{"compound": "IGZO", "space_group": "P2/m", "system": "Nᵢ defect, Ga and Zn ordered in rows, charge 0, spin 1/2, about Cs symmetry, nucleus: Zn with 4 O at 1.96 to 1.99 Å, 3.22 Å from the atom with the most spin, mean of 2 alike", "method": "PBEsol on HSE06 geometries", "quadrupole coupling eQVzz/h of ⁶⁷Zn [MHz]": 9.70, "net spin on the atom (in its Voronoi cell) [electrons]": 0.002}
{"compound": "wurtzite gallium(III) nitride", "space_group": "P6₃mc", "system": "Be_Ga-Zn_Ga associate, charge -1, spin 1/2, about C1 symmetry, nucleus: Zn with 4 N at 1.97 to 2.30 Å, part of the defect, 2.3 Å from the atom with the most spin", "method": "PBEsol on HSE06 geometries", "quadrupole coupling eQVzz/h of ⁶⁷Zn [MHz]": 43.4, "net spin on the atom (in its Voronoi cell) [electrons]": 0.042}
{"compound": "wurtzite zinc monoxide", "system": "potassium-for-zinc substitution, charge 0, spin 1/2, about Cs symmetry, nucleus: Zn with 4 O at 1.94 to 2.07 Å, 2.07 Å from the atom with the most spin", "method": "HSE06", "quadrupole coupling eQVzz/h of ⁶⁷Zn [MHz]": 27.6, "field-gradient asymmetry η": 0.26, "net spin on the atom (in its Voronoi cell) [electrons]": 0.004, "net s spin on the atom (in its PAW sphere) [electrons]": -0.003, "net p spin on the atom (in its PAW sphere) [electrons]": -0.006, "net d spin on the atom (in its PAW sphere) [electrons]": 0.013}
{"compound": "tetragonal SrTiO3", "space_group": "I4/mcm", "system": "Zn on Ti's site, charge -1, spin 1/2, about C1 symmetry, nucleus: Zn with 6 O at 2.04 to 2.15 Å, part of the defect, 2.15 Å from the atom with the most spin", "method": "r2SCAN on HSE06 geometries", "remark": "this charge is never the stable one; some of the distortion may be the host's own", "quadrupole coupling eQVzz/h of ⁶⁷Zn [MHz]": 14.7, "net spin on the atom (in its Voronoi cell) [electrons]": 0.031}